Mn₄CoPd₁₅ [P4/mmm, tetragonal] by MACE-MPA-0 (machine-learned potential) => c44 84.25 GPa, Poisson's ratio νH in the Hill approximation 0.322, longitudinal sound velocity vl (polycrystalline) 4.661 km s⁻¹, aggregate shear-wave velocity VS 2.390 km s⁻¹, ΘD (elastic) 321.3 K